Calculated properties

Task: estimate the r²SCAN+rVV10 result for the band of the bend of OH bonded to two Hf (the 2nd highest in wavenumber of 5 such; one mode per cell) at the reacting site after the step O-H* + O-HfCl3* → (O)2HfCl2* + HCl (earlier: HfCl4 binds at O-H and loses Cl as HCl) on amorphous HfO<sub>2</sub> surface with 6.7 OH groups per nm² (in-plane cell area of 1.2 nm²) (remark: such values missed their lab check in r2SCAN+rVV10; one small patch, and a learned potential made the glass; the product may have lower forms).
Answer: harmonic wavenumber 878 cm-1 and harmonic wavenumber with D in place of H 643 cm-1

Q: What does binary-encounter-Bethe (BEB) theory on Hartree-Fock orbitals with an ωB97M-V threshold give for gaseous MoO2Cl2(thf) (name: dichlorodioxo(tetrahydrofuran)molybdenum) (remark: not checked against measurements)?
A: The peak total electron-impact ionization cross section is 22.3 Å² and the electron energy at the peak of the ionization cross section is 84 eV.

Q: What does HSE06 at r²SCAN's lattice give for the Al<sub>La</sub>–Hf<sub>La</sub> complex in hexagonal La<sub>2</sub>O<sub>3</sub> (P-3m1) (charge -1, C1 symmetry, local vibrational mode: the 3rd highest of 4 found about its light atoms, mostly of atoms other than the defect's Al) (remark: its lab check passed, but had no case like this)?
A: The harmonic wavenumber is 666 cm-1.

Q: What does B3LYP-D4/C-PCM with no outer waters give for [Sn(C<sub>3</sub>H<sub>3</sub>O<sub>4</sub>)(H<sub>2</sub>O)<sub>3</sub>]+ in water (distorted seesaw, singlet, ligand bound by 1 carboxyl O, protonated at carboxyl O; ligand, in any protonation state: malonate)?
A: The highest harmonic wavenumber is 3823 cm-1.

Task: estimate the RPBE//rev-vdW-DF2 result for the reaction Cu(hfac)2(g) + 21/8 O2(g) → Cu(s) + 5/2 CF4(g) + 7/4 CO2(g) + 23/4 CO(g) + 2 HF(g) (hfac: hexafluoroacetylacetonate) (remark: this method missed its lab check, putting depositions too far uphill).
Answer: electronic reaction energy -9.45 eV, reaction free energy with each gas at 1 bar (200 °C) -16.20 eV, reaction free energy with each gas at 1 bar (300 °C) -17.49 eV and reaction free energy with each gas at 1 bar (400 °C) -18.77 eV

Q: What does r²SCAN give for an O atom (of a hydroxyl; neighbours Ga at 1.84 Å (which has 4 O), In at 2.10 Å (6 O); H at 0.987 Å; 0.99 Å from the defect) at interstitial H (charge -1; as a hydroxyl; nearest metals Ga at 2.2 Å, In at 2.6 Å, Ga at 2.8 Å, Ga at 2.8 Å and Ga at 3.1 Å) in a-InGaO (In:Ga = 1:5) (remark: such values missed their lab check; a learned potential made the glass; metals trap two of the electrons, and in HSE06 such forms are almost never as stable as charge +1; includes a lasting rearrangement of the glass)?
A: The quadrupole coupling C_Q of ¹⁷O is 5.68 MHz and the field-gradient asymmetry η is 0.71.

Q: What does r²SCAN-D4/SMD//B3LYP-D4 give for OH⁻-mediated Si–O bond scission in aqueous Si(OH)<sub>3</sub>-OSn(OH)<sub>3</sub> (a molecular model of tin silicate) (3 added explicit waters, c(etchant) = 1 mol/L, along the associative path) (remark: this method missed its lab check; the change with temperature is unreliable; the metal has fewer neighbors than in many solids, so may react far more easily than its film; the metal may hold too few waters; forms with a further bridge, which can be much lower, were left out)?
A: The log10 of the Eyring rate per bond in s⁻¹ (80 °C, 1 mol/L of etchant) is 2.2.

Q: What does RPBE//rev-vdW-DF2 give for the reaction cyclo[CH2CH2CH2CH2CH2]* → cyclo[CH2CH2CH2CH2CH]* + H* on Si/Ti-terminated C54-TiSi2(131) (axes a < b < c) (remark: not checked against measurements)?
A: The reaction energy (each species adsorbed separately) is 0.54 eV.

Q: What does harmonic transition-state theory on optB88-vdW//rev-vdW-DF2 give for the reaction RuH2(PF3)2* → RuH(PF3)2* + H* on Al/Ru-terminated RuAl(110) (remark: the same calculation in rev-vdW-DF2 missed its lab check on barriers; a bond is so stretched that an adsorbate may be little more than its pieces; a ligand is bound by another atom than usual)?
A: The log10 of the forward rate constant in s⁻¹ (200 °C) is 9.1, the log10 of the forward rate constant in s⁻¹ (300 °C) is 9.7 and the log10 of the forward rate constant in s⁻¹ (400 °C) is 10.2.

Q: What does detailed balance with unit sticking on rev-vdW-DF2 give for vtms adsorbed on Al/Cu-terminated η2-CuAl(001) (axes b < c < a) (vtms: vinyltrimethylsilane, SiC5H12) (remark: this method missed its lab check on binding energies)?
A: The log10 of the desorption rate constant in s⁻¹ (200 °C) is 0.7, the log10 of the desorption rate constant in s⁻¹ (300 °C) is 3.7 and the log10 of the desorption rate constant in s⁻¹ (400 °C) is 5.8.

Task: estimate the RPBE//r²SCAN+rVV10 result for the reaction TiCl4 → TiCl3* + Cl* (dissociative adsorption) on Ru(0001), with a quarter layer of O in hcp hollows (2×2) (1.01 nm² cell) (remark: not checked against measurements; the product has a lower form).
Answer: reaction energy (from the separated reactants to the product) -0.13 eV and reaction energy (from the separated reactants to the product, at the best site found) -0.47 eV

Q: What does HSE06 ΔSCF on r²SCAN+rVV10 geometries give for a surface Si atom (bonded to 3 N, and to F of the adsorbate; 0.2 Å below the adsorbate-free surface's top heavy atom; Si-N 1.68 to 1.75 Å, Si-adsorbate F 1.57 Å; one of 3 alike) beside reacted SF6 (split into F2S (on N) and 4 × F (on Si)) on clean β-Si<sub>3</sub>N<sub>4</sub>(0001) surface (surface concentration Γ = 0.67 nm⁻²) (remark: its lab check passed, but had no case like this; the surface is metastable, as it has a lower form; other products may be lower)?
A: The core-level Si 2p3/2 binding energy (from the vacuum level of the adsorbate-free surface, calibrated to one measured line) is 107.38 eV and the core-level Si 2p3/2 binding-energy shift (relative to the substrate's own line) is 0.57 eV.